First-principles data

crystal & space group & expt. & method & result \\
\hline
Cd3I4Br2 & Pmmn & - & r²SCAN+rVV10 & crystallographic density Dx 5.48 g/cm³; energy relative to competing phases 23 meV per atom; cohesive energy 2.22 eV atom⁻¹ \\
orthorhombic Sr4H4I3Cl & Pmm2 & - & r²SCAN+rVV10 & crystallographic density Dx 4.42 g/cm³; cohesive energy 3.39 eV atom⁻¹ \\
tetragonal LiBeN & P4/nmm & - & r²SCAN+rVV10 & crystallographic density Dx 2.36 g/cm³; cohesive energy 4.46 eV atom⁻¹ \\
Na3SrNiGe & P-3m1 & - & DFT-r2SCAN & crystallographic density Dx 2.40 g/cm³; energy relative to competing phases 153 meV per atom; cohesive energy 2.38 eV atom⁻¹; DOS(EF) 0.57 per eV per atom \\
trigonal Hg2AuTaF6 & P-31m & - & r²SCAN+rVV10 & crystallographic density Dx 9.66 g/cm³; energy relative to competing phases 41 meV per atom; cohesive energy 4.23 eV atom⁻¹; DOS(EF) 0.07 per eV per atom \\
monoclinic (NO2)ClF4 & C2/m & - & r²SCAN+D4 & crystallographic density Dx 2.39 g/cm³; energy relative to competing phases 8 meV per atom \\
monoclinic WMo2S6 & Cm & - & r²SCAN+D4 & crystallographic density Dx 5.77 g/cm³; energy relative to competing phases -2 meV per atom \\
cubic Tl2GeF6 (thallium hexafluorogermanate) & Fm-3m & - & DFT-r2SCAN & crystallographic density Dx 6.39 g/cm³; energy relative to competing phases -52 meV per atom; cohesive energy 3.94 eV atom⁻¹ \\
LiPdH2 & R-3m & - & DFT-r2SCAN & crystallographic density Dx 5.37 g/cm³; DOS(EF) 0.095 per eV per atom \\
Li4Rh6PtGe6 & Im-3m & - & DFT-r2SCAN & crystallographic density Dx 8.26 g/cm³; energy relative to competing phases 128 meV per atom; cohesive energy 4.49 eV atom⁻¹; DOS(EF) 0.51 per eV per atom \\
WSb2O6 & P21 & WSb2O6 (tungstibite, P21212): density 6.9 g/cm³ (single crystal) & DFT-r2SCAN & crystallographic density Dx 6.77 g/cm³; energy relative to competing phases -21 meV per atom; cohesive energy 5.18 eV atom⁻¹ \\
hexagonal SrIF (strontium fluoride iodide) & P63/mmc & - & DFT-r2SCAN & crystallographic density Dx 4.92 g/cm³; energy relative to competing phases 72 meV per atom; cohesive energy 4.38 eV atom⁻¹ \\
cubic SrCaAu2 & Fm-3m & - & DFT-PBEsol & crystallographic density Dx 8.78 g/cm³; DOS(EF) 0.65 per eV per atom \\
1H-CaAlSi & P-6m2 & - & DFT-r2SCAN & crystallographic density Dx 2.36 g/cm³; cohesive energy 3.89 eV atom⁻¹; DOS(EF) 0.319 per eV per atom \\
trigonal CaPb2Br6 & P312 & - & rev-vdW-DF2 & crystallographic density Dx 4.90 g/cm³ \\
orthorhombic Ba2ZrS4 & Cmce & - & DFT-r2SCAN & crystallographic density Dx 4.17 g/cm³; energy relative to competing phases -4 meV per atom; cohesive energy 5.31 eV atom⁻¹ \\